We ran r²SCAN+rVV10 on polar orthorhombic (Pca21) HfO<sub>2</sub> with Er on 12.5% of the cation sites and compensating vacancies on 3.12% of the O sites (zero stress, single Hf<sub>28</sub>Er<sub>4</sub>O<sub>62</sub> SQS, single domain, axis 1 ∥ long axis, axis 3 ∥ P (fluorite reference)) (remark: not checked against measurements) and found that its piezoelectric charge coefficient (d33) is -1.1 pm/V, its piezoelectric charge coefficient (d31) is 2.4 pm/V, its piezoelectric charge coefficient (d32) is -3.3 pm/V, its piezoelectric charge coefficient (d15) is 4.5 pm/V, its piezoelectric charge coefficient (d24) is 8.4 pm/V and its d<sub>33</sub>,f of a substrate-clamped film along the c axis is -1.57 pm/V. We ran PBE0-D3(BJ)/SMD//B3LYP-D4 on the aqueous cleavage of the Ge-Sn bond of GeH2(OH)-SnH3 (a cluster model of GeSn) by water (3 further explicit waters, in pure water, an alternative to the lowest path found, direct path with no adduct) (remark: this method missed its lab check) and found that its ΔG‡ at 25 °C (maximum rise in G from the reactants or any prior minimum) is 111.4 kJ mol⁻¹. We ran r²SCAN+rVV10 on polar orthorhombic (Pca21) Hf0.5Zr0.5O2 with Y on 6.25% of the cation sites, Ge on 3.12% of the cation sites and compensating vacancies on 1.56% of the O sites (stress-free, one quasi-random Zr15Hf14Y2GeO63 cell, single domain, axis 1 the long one and 3 along the polarization as counted from fluorite) (remark: not checked against measurements) and found that its stiffness matrix element C44 is 74 GPa, its stiffness matrix element C55 is 70 GPa and its stiffness matrix element C66 is 111 GPa. We ran r²SCAN on r²SCAN+rVV10 geometries on a surface Mo atom (bonded to 2 O and 10 Mo; 1.1 Å below the surface's top heavy atom; one of 8 alike) of Mo(110) slab with a p(2×1) array of O adatoms in threefold-coordinated hollows (½ monolayer) and found that its Bader atomic charge q(Mo) in the electronic ground state is 0.61 e and its final-state Bader charge of Mo, including the core-hole charge is 0.15 e. We ran r²SCAN on the C11b WSi<sub>2</sub>(110)/Cl/C11b WSi<sub>2</sub>(110) junction with 7.1 Cl atoms/nm² (sequence from the lowest layer up, close-packed atomic rows parallel to each other) (remark: an idealized interface) and found that its chlorine net Bader charge per unit area is -4.8 e/nm². We ran r²SCAN on r²SCAN+rVV10 geometries on an O atom (in C10H14IrO4; bonded to C and Ir; one of 4 alike) of the adsorbed product of the step Si-H* + Ir(acac)3 → Si-Ir(acac)2* + Hacac on Si(100)-(2×1), with one H on each dimer atom (coverage 0.85 per nm²) (remark: the product may have lower forms) and found that its Bader atomic charge q(O) in the electronic ground state is -1.11 e and its spread of initial-state O 1s binding-energy shifts over like sites (maximum minus minimum) is 0.10 eV. When Sc-doped GaN in the planar-constrained layered hexagonal phase (16.7% overall cation substitution, dopants only in every other (0001) plane) (fully relaxed Ga<sub>40</sub>Sc<sub>8</sub>N<sub>48</sub> supercell) is calculated with r²SCAN+rVV10, the mean Bader charge on Ga atoms is 1.69 e, the mean Bader charge on Sc atoms is 1.90 e and the mean Bader charge on N atoms is -1.73 e. When atomic S on the Si-terminated tetragonal MoSi2(112) surface (1.2 sulfur atoms per square nanometre, energetically most favourable site) is calculated with BEEF-vdW on rescaled rev-vdW-DF2 geometries (remark: the same calculation in rev-vdW-DF2 missed its lab check on pure metals), the formation energy of adsorbed S from H<sub>2</sub>S(g) with H<sub>2</sub>(g) as by-product (negative means exothermic) is -1.26 eV. We ran r²SCAN on r²SCAN+rVV10 geometries on the reaction Si-O + H2O → Si-OH + H-O of one molecule with one Si-O bond in porous organosilicate glass (SiCOH) with two methyl groups to three Si (modelled as Si27C18O45H54) (at one 1.62 Å bond picked as typical, with the attacked Si bonded to 3 O and 1 C, and the leaving O to 2 Si at an angle of 141° to the bond) (remark: the same calculation in r2SCAN+rVV10 missed its lab check on reaction energies; the glass is a bond-switching model) and found that its reaction energy relative to the gas-phase molecule and the pristine glass (negative = exothermic) is 0.31 eV. When a freestanding (101)-oriented tetragonal ZrO<sub>2</sub> (P42/nmc) thin film with a thickness of 10 cation layers (clean slab, indexed to a 3.6 × 3.6 × 5.2 Å bulk cell) is calculated with r²SCAN+rVV10 (remark: not checked against measurements), the interlayer separation Δz between cation planes 1 and 2 (plane 1 at the surface, two-face average) is 2.907 Å, the interlayer separation Δz between cation planes 2 and 3 (plane 1 at the surface, two-face average) is 2.953 Å, the interlayer separation Δz between cation planes 3 and 4 (plane 1 at the surface, two-face average) is 2.957 Å, the interlayer separation Δz between cation planes 4 and 5 (plane 1 at the surface, two-face average) is 2.962 Å and the interlayer separation Δz between cation planes 5 and 6 (plane 1 at the surface, two-face average) is 2.964 Å. When one N2 molecule in hydrogenated amorphous silicon, with 10% H (modelled as H12Si108) (at one cell's lowest site, centred 2.35 Å from the nearest atom of the undisturbed glass, closest contact N to H 2.35 Å, at rest) is calculated with r²SCAN+rVV10 (remark: a learned potential made the glass; for the intact gas, which may also react with the glass), the maximum guest harmonic frequency in the frozen-host approximation is 2450 cm-1, the 2nd highest guest harmonic frequency in the frozen-host approximation is 170 cm-1, the 3rd highest harmonic eigenfrequency of the guest with the glass immobilised is 150 cm-1, the 4th highest harmonic eigenfrequency of the guest with the glass immobilised is 110 cm-1, the 5th highest harmonic eigenfrequency of the guest with the glass immobilised is 100 cm-1 and the 6th highest harmonic eigenfrequency of the guest with the glass immobilised is 60 cm-1. We ran scalar-relativistic Hartree-Fock on an isolated system of one neutral argon atom and one neutral tantalum atom (most stable electronic state found within the spin-unrestricted approach) (remark: unlike r2SCAN's) and found that its number of unpaired electrons (n<sub>α</sub> − n<sub>β</sub>) at r = 1.2 Å is 3, its number of unpaired electrons (n<sub>α</sub> − n<sub>β</sub>) at r = 1.6 Å is 5, its number of unpaired electrons (n<sub>α</sub> − n<sub>β</sub>) at r = 1.8 Å is 5, its number of unpaired electrons (n<sub>α</sub> − n<sub>β</sub>) at r = 2 Å is 5, its number of unpaired electrons (n<sub>α</sub> − n<sub>β</sub>) at r = 2.4 Å is 5 and its number of unpaired electrons (n<sub>α</sub> − n<sub>β</sub>) at r = 2.6 Å is 5. We ran PBE0-D3(BJ) on r²SCAN+rVV10 geometries on one HCl molecule in P2O5-SiO2 glass with an atomic ratio Si:P of 8:1 (model composition Si<sub>32</sub>P<sub>4</sub>O<sub>74</sub>) (lowest-energy site in one cell, centered 3.22 Å from the nearest atom of the pristine glass, shortest contact H–O 1.96 Å) (remark: not checked against measurements; the glass is a bond-switching model; for the intact gas, which may also react with the glass) and found that its E(host + dissolved gas) − E(host) − E(free gas) is -0.45 eV. When transition state 2 of the aqueous-phase TiF<sub>3</sub>-OTi(OH)<sub>3</sub> + HCl reaction (Ti–O scission, cluster model of TiO<sub>2</sub>) (3 further explicit waters, etchant at 1 mol/L, its parts already together, a path on which the metal first binds the new group; at this point: H transfer) is calculated with B3LYP-D4/C-PCM, the distance between the central Ti and the leaving O is 1.980 Å and the magnitude of the unstable-mode frequency is 727 cm-1. When perovskite-phase SrTiO<sub>3</sub> with C occupying 1 of the Ti sites in 4 formula units (stress-free, space group P1, pseudocubic axes a ≤ b ≤ c, single domain at 0 K and fixed strain) is calculated with DFT-LDA (remark: the same calculation in r2SCAN+rVV10 missed its lab check; the cell is polar, so this may be a frozen ferroelectric's response; omits the quantum motion that keeps real SrTiO3 non-polar), the average total (electronic + ionic) dielectric constant is 45.0, the static relative permittivity along the a axis is 29.4, the static permittivity ε<sub>b</sub> is 47.2 and the static relative permittivity along the c axis is 58.3. When O vacancy with added H near the amorphous HfO<sub>2</sub>/amorphous In<sub>2</sub>O<sub>3</sub> interface (5.4 Å into the a-HfO<sub>2</sub> from interface 1) is calculated with HISS (remark: one site in one model; not checked against measurements), the binding energy E<sub>b</sub> referenced to an isolated H atom, positive for a bound state, with the defect charge unchanged at +1 is 3.87 eV. When polar orthorhombic (Pca21) HfO<sub>2</sub> with Be on 6.25% of the cation sites and compensating vacancies on 3.12% of the O sites (zero pressure, single Hf<sub>30</sub>Be<sub>2</sub>O<sub>62</sub> SQS realization, uniform (no nucleation or domain walls) switching through the tetragonal phase) is calculated with GGA-PBEsol (remark: the same calculation in r2SCAN+rVV10 missed its lab check; the tetragonal structure is distorted; real films switch at far lower fields), the forward intrinsic coercive field (maximum-slope estimate from the switching path) is 35.2 MV/cm and the intrinsic E<sub>c</sub> from the steepest slope of the path (backward) is 14.1 MV/cm. We ran r²SCAN+rVV10 on the reaction N-SiH2(NEt2)* + H → N-SiH2* + HNEt2 (ligand's removal by a hydrogen atom; following N-H* + SiH2(NEt2)2 → N-SiH2(NEt2)* + HNEt2; the grafted Si is bonded to one NH of the surface) on β-Si<sub>3</sub>N<sub>4</sub>(0001) with mixed NH<sub>2</sub> (6.0 per nm²) and NH (6.0 per nm²) termination (1.50 nm² simulation cell) (remark: the saddle covers only part of the step) and found that its Bader partial charge of the reacting silicon atom at the transition state is 2.98 e, its Bader partial charge of the reacting nitrogen atom at the transition state is -1.38 e and its Bader partial charge of the reacting hydrogen atom at the transition state is -0.12 e. When a freestanding (100)-oriented tetragonal HfO<sub>2</sub> (P42/nmc) thin film with a thickness of 8 cation layers (reference cell for hkl: 3.6 × 3.6 × 5.2 Å, adsorbate loading per face: 3 HF per 37 Å²) is calculated with r²SCAN+rVV10 (remark: not checked against measurements; it may have no barrier to the lower form; only metastable), the surface formation energy (mean of both faces, relative to the crystal and free HF at 0 K) is -0.7 J/m², the total energy referenced to the bulk monoclinic (P21/c) crystal and isolated HF molecules at T = 0 K is -83.1 meV per cation and the energy relative to the most stable structure found for this film is 77 meV per cation. When LiIrB in Fddd, no. 70 (structure optimized with r2SCAN, axes chosen so that c > b > a) is calculated with r²SCAN with spin–orbit coupling, the ρ₀λ product along a (constant mean free path approximation) is 59.8 ×10⁻¹⁶ Ω m², the b-axis ρ₀λ figure of merit in the constant-mean-free-path approximation is 46.7 ×10⁻¹⁶ Ω m², the ρλ along the c axis at constant λ is 88.0 ×10⁻¹⁶ Ω m² and the ρλ (constant λ, from direction-averaged σ) is 60.6 ×10⁻¹⁶ Ω m². We ran RPBE on a single Ru adatom on two layers of pseudomorphic Ta on W(110) (remark: the same calculation in r2SCAN+rVV10 missed its lab check on metal adatoms; the added element's arrangement is assumed) and found that its E<sub>b</sub> of the adatom relative to the free atom (negative = bound) is -6.149 eV. When an isolated system of one neutral bromine atom and one neutral thallium atom (lowest electronic state found, relative to the separated-atom limit) is calculated with scalar-relativistic ωB97M-V (remark: not checked against measurements; lacks spin-orbit coupling, which matters here), the interaction energy at a separation of 1.8 Å is 5.461 eV, the interaction energy at a separation of 2 Å is -0.104 eV and the interaction energy at a separation of 2.2 Å is -2.633 eV. When interstitial H (charge 0; as H on metal; nearest metals Ga at 1.9 Å, Ga at 2.5 Å, In at 2.7 Å, Ga at 2.7 Å and In at 2.7 Å) in amorphous In-Ga mixed oxide with a molar In-to-Ga ratio of 1:1 is calculated with HSE06 on r²SCAN geometries (remark: not checked against measurements; a learned potential made the glass; this form is never the stable one in HSE06), the standard deviation of the full EPR spectrum due to In, Ga and H hyperfine splittings is 24.6 mT, the standard deviation of the full EPR spectrum due to In, Ga and H hyperfine splittings excluding the largest-contributing nucleus is 13.8 mT and the normalized participation ratio of the spin density (~180-atom cell) is 0.022. We ran binary-encounter-Bethe (BEB) theory on Hartree-Fock orbitals with an ωB97M-V threshold on gaseous SiCl2(NHMe2) (name: dichloro(dimethylamine)silicon) (remark: not checked against measurements) and found that its total electron ionization cross section at 70 eV is 17.3 Å², its total electron ionization cross section at 100 eV is 16.6 Å², its total electron ionization cross section at 200 eV is 12.9 Å², its total electron ionization cross section at 500 eV is 7.40 Å² and its total electron ionization cross section at 1000 eV is 4.45 Å².